Simulation summary

Within HSE06 on r2SCAN+rVV10 geometries, AbC/AbC-stacked SnSSe over SnSe2 (S, Sn and Se planes from the bottom up) (atomic planes listed from the bottom, A/B/C for anions, layers strained to share one in-plane unit cell) (remark: not checked against measurements) is found to have a calculated energy band gap of 1.2 eV.
Within DFT-r2SCAN, monoclinic (P21/c) ZrO2 with Mg on 6.25% of the cation sites and W on 6.25% of the cation sites (stress-free, one quasi-random Zr28Mg2W2O64 cell) (remark: not checked against measurements) is found to have a calculated energy band gap (counting any defect levels) of 2.9 eV.